1. CaMgAsI [Pmm2]: PBEsol lattice parameter along the a axis 4.498 angstrom, lattice parameter b 4.709 angstrom, unit-cell parameter c 6.751 angstrom, volumetric mass density 3.091 g/cm³, average nearest-neighbor distance 2.719 angstrom
2. Al$_{5}$CuNbTi [#123], biaxial ε$_{∥}$ = +2%, (001) plane: r²SCAN lattice parameter along the a axis 3.874 angstrom, unit-cell parameter c 8.460 angstrom, volumetric mass density 4.438 g/cm³, average nearest-neighbor distance 2.739 angstrom, shortest Nb–X distance (X in the first shell) 2.739 angstrom, largest Nb–ligand distance in the first coordination shell 2.920 angstrom